First-principles data

Task: estimate the PET-MAD-S 1.6+D3(BJ) (machine-learned potential) result for ordered In0.5Al0.5As0.25P0.75 in P3m1.
Answer: enthalpy of formation -0.48 eV atom⁻¹

Task: estimate the DFT (PBEsol) result for Ba2BiSbO6 in R-3.
Answer: ε_s 32.0

Task: estimate the HSEsol result for TaV2W3C3 in P3m1 (on the lattice of TaNb2W3C3).
Answer: density of states within about 0.2 eV of the Fermi energy 0.348 states/eV per atom

Task: estimate the Stillinger-Weber (force field) result for Hg3SSeTe in Imm2.
Answer: G_VRH 17.11 GPa, Young's modulus (Voigt–Reuss–Hill average) 46.17 GPa, Poisson's ratio from the Hill-averaged bulk and shear moduli 0.350, polycrystalline P-wave velocity 3.025 km/s, speed of sound (shear waves, polycrystal) 1.455 km/s and Debye temperature from elastic wave velocities 158.9 K

Task: estimate the DFT (r2SCAN) result for Pb3S4 in Pbam (remark: without LO-TO splitting).
Answer: highest optical phonon frequency at Γ 262 cm-1

Q: What does DFT (PBEsol) give for zinc selenide in P3m1?
A: The frequency of the lowest Γ-point optical mode (negative values denote imaginary frequencies) is 25.28 cm-1, the κ_l,avg (300 K) is 13.48 W/(m K), the in-plane (⊥ c) lattice thermal conductivity at room temperature is 13.92 W/(m K), the c-axis lattice thermal conductivity at room temperature is 12.61 W/(m K) and the isotopically pure lattice thermal conductivity κ_pure at room temperature, averaged over x, y and z is 14.00 W/(m K).
Experiment gives ZnSe (F-43m) a thermal conductivity of 0.19 W/(cm K) (298 K) and a thermal conductivity of 18 W/(m K) (polycrystal, CVD). Experiment gives ZnSe (cubic, F-43m) a thermal conductivity of 18 W/(m K) (single crystal).

Task: estimate the evGW0@PBEsol result for YLiSSe in Cmm2.
Answer: computed minimum direct band gap 3.360 eV

Q: What does DFT (PBEsol) give for MgCeSn in I4/mmm (+1% biaxial strain in the (100) plane)?
A: The net spin moment is 0.30 μB/atom.